formula	symmetry	experiment	functional	remark	net magnetization [Bohr magnetons per atom]
rhombohedral Zn7PdHf8F48	R-3	-	PBE0	the magnetic order is undecided	0.03
C15 NdIr2	-	saturation moment per atom 0.49 μB (cubic Laves)	r2SCAN	4f moments left out	0.00
Zr2Se3S3	Pm	-	HSE06+D3	-	0.00
Sr8Ga16S31	P1	-	r2SCAN	-	0.00
orthorhombic BaCa2Pt	Cmcm	-	r2SCAN+rVV10	-	0.00
Co3CuN	Pm-3m	-	r2SCAN	-	0.99
Ge(TeO3)2	P21/c	-	r2SCAN+rVV10	-	0.00
tetragonal Ag16BiGa7B8S32	I-4	-	HSE06	-	0.00
trigonal SmHf2N3	P-3m1	-	r2SCAN	4f moments left out	0.00
CaCu3Se3	R-3	-	r2SCAN	-	0.00
Er5P4S	I4/m	-	r2SCAN	4f moments left out	0.00
rhombohedral InSb2Se4	R-3m	-	r2SCAN+rVV10	-	0.00
FeNi9Ga2	P4/mmm	-	r2SCAN	-	0.61
tetragonal CsTi2OSe2	P4/mmm	-	r2SCAN	-	0.00
hexagonal LaI (lanthanum monoiodide)	P6_3/mmc	-	r2SCAN	-	0.00
PtO	P42/mmc	-	r2SCAN	-	0.00
Mn2Ge3O8	P4332	-	r2SCAN+U	-	0.00
monoclinic ScBO3 (scandium orthoborate)	C2/c	-	r2SCAN	-	0.00
cubic SrNbO3	-	-	r2SCAN+rVV10	-	0.00
monoclinic ordered In0.875Al0.125Sb3S6	Cm	-	HSE06+D3	-	0.00
orthorhombic (NF4)(BF4) (perfluoroammonium tetrafluoroborate)	Pbcm	-	r2SCAN+rVV10	-	0.00
triclinic Sc4Zr3O12 (scandium zirconate)	P-1	-	r2SCAN+rVV10	-	0.00
orthorhombic MgMnTe2	Pna2_1	-	r2SCAN+rVV10	-	0.00
monoclinic Na4AlTiGe2O8(PO4)	Cc	-	r2SCAN	-	0.00
orthorhombic Ho8PdCu8Pb7	Fmm2	-	r2SCAN	4f moments left out	0.00
Na2NiH4	I4/mmm	-	PBEsol	-	0.00
perovskite potassium trifluoronickelate	Pm-3m	-	r2SCAN	-	0.00
cubic Nb6FeRh	Pm-3	-	r2SCAN	-	0.00
orthorhombic SrCuSn2	Cmcm	-	r2SCAN+rVV10	-	0.00
cubic Ni7Pt	Fm-3m	-	r2SCAN	-	0.70
SrRhO3	Pnma	-	r2SCAN	-	0.20
monoclinic Rb2KYF6	-	-	r2SCAN	-	0.00